{"formula": "Ag2ZnSiS2TeSe", "sg": "Cm", "xc": "r²SCAN+SOC", "mixing energy relative to Ag₂ZnSiS₂Te₂ and Ag₂ZnSiS₂Se₂ in the Fmm2 structure [meV per atom]": -2.520}